DFT results

formula & case & method & remark & (0/2-) transition level below the conduction band [eV] & (0/2-) transition level above the valence band [eV] \\
\hline
interstitial O in amorphous InGaZnO4 (cooled at 3 K/ps) & at a site where it rests at charge 0 as a peroxide ion, with O bonded to Ga at 1.89 Å, Zn at 2.01 Å, Ga at 2.27 Å, and O bonded to Ga at 1.96 Å, Zn at 2.26 Å & HISS & a learned potential made the glass; not checked against measurements, and a related check on crystals missed; one site in one model & 1.53 & 1.96 \\